* IrPtAg2Cu6 [Pm]: DFT-PBEsol (remark: doubtful) energy of mixing from PtAgCu3 and IrAgCu3 in the R3m structure 3.176 meV/atom